Computed values

crystal, symmetry, system, functional, E_surf [J m⁻²]
RbLiO, "Pnma, orthorhombic", "(100)-oriented surface, 9.7 Å slab", PBEsol, 0.46